Calculated properties

4Hb-tantalum disulphide, Br at the S position (site 1 of 2), 1 in 24 by HSE12 → density of states N(E) averaged over approximately EF ± 0.4 eV 0.421 states/eV per atom
Pd3Ni, (0001) film, about 9 Å thick by DFT-PBEsol → density of states N(E) averaged over approximately EF ± 0.2 eV 1.925 states/eV per atom, electron spin polarization in an energy window around EF -61.64 %, largest local spin magnetic moment μ_spin 0.915 Bohr magnetons
TiTaAlC (P-6m2, No. 187), B at the C position, 1 in 8 by hybrid DFT (HSE06) → ΔE_sub 0.86 eV
(110)-oriented Ta2Nb5 surface (I4/mmm, No. 139), 11.6 Å film by DFT (r2SCAN) → surface energy per unit area 2.32 J/m2
TiNb4Mo5 (P4/mmm, No. 123) by rVV10 (remark: doubtful: it includes the strain energy of another functional's geometry) → formation enthalpy -0.07 eV atom⁻¹
KBiO2 (C2/c, No. 15), Si at the Bi position, 1 in 8 by DFT (r2SCAN) → ΔE_sub -2.88 eV
(010)-oriented LaRuSi2 surface (P21/m, No. 11), 6.1 Å film by hybrid DFT (HSE06) (remark: doubtful: it includes the strain energy of another functional's geometry) → surface energy per unit area 1.57 J/m2
(100)-oriented MgPbS2 surface (C2/m, No. 12), 14.0 Å film by hybrid DFT (HSE06) → electron affinity 2.82 eV
YAgCuIn (F-43m, No. 216) by PET-OMat-S (machine-learned potential) → isotropic aggregate VP 3.797 km/s, polycrystalline transverse sound velocity 1.852 km/s, elastic Debye temperature θD 228.6 K
ZrSe2I2 (P-1, No. 2) by rev-vdW-DF2 → calculated VBM–CBM gap 0.95 eV
(100)-oriented PdAu3In2 surface (C2/m, No. 12), 17.8 Å film by BEEF-vdW (remark: doubtful: it includes the strain energy of another functional's geometry) → surface energy per unit area 0.74 J/m2
YPd4Au3 (Pmma, No. 51), Fe at the Pd position (site 1 of 2), 1 in 16 by DFT-PBEsol → density of states N(E) averaged over approximately EF ± 0.4 eV 0.452 states/eV per atom, electron spin polarization in an energy window around EF -25.58 %, net μ_spin per cell 3.225 Bohr magnetons, largest local spin magnetic moment μ_spin 3.078 Bohr magnetons